Computed values

orthorhombic Zr2TiN (Immm) / r2SCAN meta-GGA / r2SCAN resistivity of a square wire of width 8 nm at 300 K: 29.4 uOhm cm